Q: What does r2SCAN give for AlSI (space group #13)?
A: The enthalpy of formation is -1.03 eV atom⁻¹.

Task: estimate the r2SCAN result for Ba3Ni4O12 (space group P-6m2).
Answer: enthalpy of formation -1.55 eV atom⁻¹

Task: estimate the r²SCAN+rVV10 result for RbNaHg2Cl6 (space group #31).
Answer: enthalpy of formation -1.39 eV atom⁻¹

Q: What does r2SCAN give for RbLaSi(CN2)4 (space group #82)?
A: The enthalpy of formation is -0.61 eV atom⁻¹.

Task: estimate the r2SCAN result for K8Sb3 (space group P-3m1).
Answer: enthalpy of formation -0.51 eV atom⁻¹

Task: estimate the r²SCAN+U result for Ni4CoO8 (space group C2/m).
Answer: enthalpy of formation -0.93 eV atom⁻¹

Q: What does r2SCAN give for LiEu2Ge3 (space group #12)?
A: The enthalpy of formation is -0.68 eV atom⁻¹.

Q: What does r²SCAN+rVV10 give for CoRuMoO6 (space group #102)?
A: The enthalpy of formation is -1.65 eV atom⁻¹.

Task: estimate the r2SCAN result for RbLiPt (space group P63/mmc).
Answer: enthalpy of formation -0.11 eV atom⁻¹

Task: estimate the r²SCAN+rVV10 result for Ba4Bi2O (space group I-42d).
Answer: enthalpy of formation -1.46 eV atom⁻¹

Task: estimate the r²SCAN+D4 result for POBr3 (space group Pnma).
Answer: enthalpy of formation -0.85 eV atom⁻¹
In the lab, it shows a formation enthalpy of -114.6 kcal/mol (298 K).

Task: estimate the r²SCAN+D4 result for Li7Bi2S2Br9 (space group I4/mmm).
Answer: enthalpy of formation -1.35 eV atom⁻¹

Task: estimate the r²SCAN+U result for CoFeVO5 (space group #62).
Answer: enthalpy of formation -1.89 eV atom⁻¹

Task: estimate the PBE result for Y2Hf5O13 (space group #1).
Answer: enthalpy of formation -3.49 eV atom⁻¹

Task: estimate the PBE result for cotunnite HfO2.
Answer: enthalpy of formation -3.32 eV atom⁻¹
Measurements on HfO2 (phase not stated) find a formation enthalpy of -1113 kJ/mol (298 K).

Task: estimate the r2SCAN result for cubic K2TeCl6 (space group #225).
Answer: enthalpy of formation -1.44 eV atom⁻¹